According to evGW@r2SCAN, La2NbAsO8 (space group I-4m2) (+2% biaxial strain in the (100) plane) has a calculated electronic band gap of 7.6 eV.
At the PET-OMat-S (machine-learned potential) level, Sn6S2Se3Te (space group C2/m) shows a Hill shear modulus of 18.72 GPa, a modulus of elasticity (Hill average) of 46.98 GPa, a Poisson's ratio from the Hill-averaged bulk and shear moduli of 0.255, a polycrystalline longitudinal sound velocity of 3.182 km/s, a vt (polycrystal) of 1.825 km/s and a Debye characteristic temperature from elastic data of 198.6 K.